Cs2Sr2STe2 (C2/m); MACE-MPA-0+D3(BJ) (machine-learned potential); lowest q = 0 optical phonon frequency ν_opt (minus sign if imaginary): 30.43 cm^-1
Al3B5N5Sb3 (P3m1); r²SCAN+rVV10; heat of formation: 0.13 eV/atom
ordered LiIn0.5Al0.5Se0.75S1.25 (P1), ε_biax = +1% in the (100) plane; HSE; calculated direct band gap: 3.567 eV
Hf5ZrC2P2 (Amm2), +3% biaxial strain in the (100) plane; PET-OMat-S (machine-learned potential); strain energy Es: 25.98 meV atom⁻¹; half-trace of the in-plane stress tensor (compression negative): 8.345 GPa